Simulation summary

Formula & Symmetry & Theory & Remark & Energy of formation [eV per atom] \\
\hline
SnZrGe2O8 & P-42m & revTPSS & doubtful: it includes the strain energy of another functional's geometry & -1.9 \\